Calculations on NaV(PO4)F (Pna21) with PBEsol+U+V (each end's U and V by linear response) yield an average voltage for full Na extraction (PBEsol+U+V) of 4.01 V. With PBEsol+U+V (each end's U and V by linear response), we obtain for NaV(SO₄)F₂ (P2₁/c) (element: Na) an average voltage for full Na extraction (PBEsol+U+V) of 5.26 V.